Computed values

1. rhombohedral BiNaSSe (R3m): GGA-PBEsol mean electron mass 0.19 electron masses
2. Sc3In2N5 (R-3m): GGA-PBEsol mean electron mass 0.60 electron masses
3. monoclinic Ga<sub>2</sub>Au<sub>2</sub>Se<sub>3</sub>S (Cm): TASK mean electron mass 0.59 electron masses
4. AgSnI3 (P1): WC (remark: doubtful) mean electron mass 0.19 electron masses
5. orthorhombic AgFrS (Cmcm): r²SCAN mean electron mass 0.58 electron masses
6. tetragonal InCd<sub>2</sub>AgS<sub>4</sub> (I-42m): WC mean electron mass 0.10 electron masses
7. cubic SnSrBr<sub>6</sub> (Fm-3m): GGA-PBEsol mean electron mass 0.31 electron masses
8. PbCdSSe (C2/m): GGA-PBEsol (remark: doubtful) mean electron mass 0.22 electron masses
9. Mg2Cd2SeTe3 (Fmm2): optPBE-vdW mean electron mass 0.12 electron masses
10. orthorhombic Bi<sub>3</sub>Al<sub>5</sub>Se<sub>3</sub> (Pmm2): HSE12s+SOC mean electron mass 0.10 electron masses
11. tetragonal Ti<sub>2</sub>PbSnO<sub>6</sub> (P4mm): GGA-PBEsol mean electron mass 0.96 electron masses
12. trigonal HgPb<sub>2</sub>SSe<sub>2</sub> (P3m1): WC mean electron mass 0.11 electron masses